At the PBEsol level, the (010) surface of MoZrP₂ in Imm2, no. 44 (6.8-Å-thick slab) shows a density of states within about 0.2 eV of the Fermi energy of 0.663 states/eV per atom.